Task: estimate the DFT-PBEsol result for AgMgY<sub>4</sub> [#123].
Answer: enthalpy of formation -0.11 eV per atom

Q: What does DFT (r2SCAN) give for AgAuCo<sub>2</sub>Si<sub>4</sub>Sr<sub>2</sub> [#21]?
A: The enthalpy of formation is -0.35 eV per atom.

Task: estimate the vdW-DF-cx result for S<sub>5</sub>V<sub>2</sub> [#11] (remark: doubtful: it includes the strain energy of another functional's geometry).
Answer: enthalpy of formation -0.77 eV per atom

Q: What does r2SCAN+D3(BJ)+SOC give for Hf4Zr [I4/m]?
A: The enthalpy of formation is 0.08 eV per atom.

Q: What does MS0 give for AlLuOY<sub>2</sub> [#123]?
A: The enthalpy of formation is -1.41 eV per atom.

Q: What does RPA@r2SCAN give for Li<sub>2</sub>O<sub>3</sub>Ti [#65]?
A: The enthalpy of formation is -2.79 eV per atom.
When Li2O3Ti (C2/c) is measured, the formation enthalpy is -1670.7 kJ/mol (298.15 K).

Q: What does DFT-PBEsol give for MoP4 [C2/c]?
A: The enthalpy of formation is -0.42 eV per atom.

Task: estimate the BLYP result for AgO<sub>2</sub>RbZn [#107].
Answer: enthalpy of formation -0.91 eV per atom